Crystal	Case	Theory	Remark	Adsorption energy E_ads (negative = exothermic) [eV]
SiMe3F adsorbed on amorphous SiO2 with 4.1 OH per nm²	coverage 0.69 per nm², intact	RPBE-D3//r2SCAN+rVV10	the same calculation in r2SCAN+rVV10 missed its lab check; one small patch, and a learned potential made the glass; the surface is metastable, as it has a lower form	-0.83
SiMe3F adsorbed on hydroxylated anatase TiO2(001), with 4.7 terminal OH per nm²	coverage 0.78 per nm², intact	r2SCAN+rVV10	not checked against measurements; the real surface's reconstruction is left out	-0.60
AlCl3 adsorbed on the hydroxylated monoclinic HfO2 (001) surface (7.6 bridging OH/nm²)	coverage 0.95 per nm², intact	RPA+rSE@PBEsol//r2SCAN+rVV10	not checked against measurements; counts from the monomer, though the vapour can be largely dimers; at best metastable, as a reacted form is lower in r2SCAN+rVV10	-2.69
HfBr4 adsorbed on amorphous Al2O3 with 7.2 OH per nm²	coverage 0.90 per nm², intact	rev-vdW-DF2//r2SCAN+rVV10	not checked against measurements; one small patch, and a learned potential made the glass; the surface is metastable, as it has a lower form; a bond of the surface opens	-2.01